1. amorphous InGaZnO4 bearing 6.9 OH groups per square nanometer, C atom (in C4H10Al; bonded to 3 H and C; C-C 1.53 Å) of reacted AlEt3 (split into C4H10Al (on O) and C2H5 (on Ga)), coverage 0.86 per nm²: r2SCAN on r2SCAN+rVV10 geometries (remark: one small patch, and a learned potential made the glass; the surface is metastable, as it has a lower form; other products may be lower) ground-state q_Bader(C) 0.01 e, Bader charge on C in the core-hole state, including the charge of the hole -1.09 e, Bader electron gain ΔN of the adsorbate in response to core ionization (overestimates the transferred charge) 0.12
2. amorphous SiO2 surface bearing 4.1 OH groups per nm², reaction [C5H9O2]* + Hf(NMe2)4 → NMe2* + [C5H9O2]Hf(NMe2)3 (Hf(NMe2)4 = tetrakis(dimethylamido)hafnium) at a full inhibitor layer of pivalic acid (bound by tBuCOOH + OH* → C5H9O2* + H2O; 2.8 per nm²), less one molecule per cell,, 1.45 nm² cell: HSE06-D3(BJ)//r2SCAN+rVV10 (remark: not checked against measurements; an unconfirmed saddle; one patch of a glass that a learned potential made; the slab has a lower form) transition-state energy relative to the separated reactants 0.42 eV, surface reaction barrier starting from the adsorbed state 1.43 eV